Simulation summary

tetragonal Hf2RhNi [P4/mmm, no. 123] | HISS | average volume per atom: 16.5 A^3/atom